Simulation summary

Formula, Space group, Method, Rigidity modulus [GPa], Elastic modulus [GPa]
HN2O2V3, P-6m2, DFT (PBE), 93, 249
CdGaGd, P-62m, r2SCAN meta-GGA, 50, 123
BiCs2K, P6_3/mmc, r2SCAN+rVV10, 6, 15
B3OsW, P6_3mc, r2SCAN meta-GGA, 241.8, 584
B14La3Ni2, I4/mmm, r2SCAN meta-GGA, 111.9, 277
Ga2Ni3Zn, P-3m1, r2SCAN meta-GGA, 46, 128
Cu4NiSe4Ti, C2, r2SCAN+rVV10, 28.6, 76.8
F4Li3Na, R-3m, r2SCAN meta-GGA, 45.6, 112
PScSiZr, Cmcm, r2SCAN meta-GGA, 69, 173
NaBiTi2O6 (BNT), P4mm, r2SCAN+rVV10, 40.8, 106
Na4Se4Si, P4_2/nmc, r2SCAN+rVV10, 4.7, 12.9
Si5Yb3, P-62m, r2SCAN meta-GGA, 51, 114
HfSiS, P4/nmm, DFT (PBE), 92, 224
Zr2Co2In, P4/mbm, r2SCAN meta-GGA, 61, 157
KBe4P3, P4/mmm, r2SCAN+rVV10, 42.4, 102
NPtV2, P6_3/mmc, r2SCAN meta-GGA, 116, 299